{"formula": "Im-3m Na(100) on I4/mmm In(001)", "xc": "r2SCAN+rVV10", "ideal work of separation (W_sep) [J/m^2]": 0.931, "closest atomic contact across the interface [Å]": 3.17, "interfacial contact potential [eV]": -1.40}
{"formula": "Pm-3m NbIr3(100) on R-3m RbLaS2(10-14)", "xc": "r2SCAN+rVV10", "remark": "this method failed a lab check: work of separation", "ideal work of separation (W_sep) [J/m^2]": 1.59}
{"formula": "C2/m Nb2Se(100) on Im-3m W(110), coincidence cell 2", "xc": "r2SCAN+rVV10", "ideal work of separation (W_sep) [J/m^2]": 3.20, "closest atomic contact across the interface [Å]": 2.55, "interfacial contact potential [eV]": -0.952}
{"formula": "I222 Ag2BaSnSe4(001) on R-3m BaTiF6(10-10)", "xc": "r2SCAN+rVV10", "ideal work of separation (W_sep) [J/m^2]": 0.466, "closest atomic contact across the interface [Å]": 2.74, "interfacial dipole shift [eV]": 0.193}
{"formula": "P4/nmm SrHCl(001) on P42/m PdS(001)", "xc": "r2SCAN+rVV10", "ideal work of separation (W_sep) [J/m^2]": 0.392, "closest atomic contact across the interface [Å]": 2.54, "interfacial dipole shift [eV]": -0.627}
{"formula": "R-3m RbErO2(0001) on Fd-3m ZnAl2S4(111)", "xc": "r2SCAN+rVV10", "ideal work of separation (W_sep) [J/m^2]": 1.71, "closest atomic contact across the interface [Å]": 1.80, "interfacial dipole shift [eV]": -5.10}
{"formula": "Pnma BaI2(100) on P63/mmc WS2(0001)", "xc": "r2SCAN+rVV10", "ideal work of separation (W_sep) [J/m^2]": 0.151, "closest atomic contact across the interface [Å]": 3.51, "interfacial dipole shift [eV]": -0.0916}
{"formula": "Pnma Co2Si(001) on Fm-3m Cu(100), coincidence cell 2", "xc": "r2SCAN+rVV10", "ideal work of separation (W_sep) [J/m^2]": 3.28, "closest atomic contact across the interface [Å]": 2.22, "interfacial contact potential [eV]": 0.133}